Computed values

r²SCAN+rVV10 run on otherwise H-terminated Si(001)-(2×1), reaction SbCl3(g) → SbCl2* + Cl* (dissociative adsorption) at neighbouring atoms of two dimers in one row (bare Si and bare Si), slab model with a 2.36 nm² lateral cell finished: bond distance of the new Sb-Si bond in the product state = 2.63 Å, bond distance of the new Cl-Si bond in the product state = 2.09 Å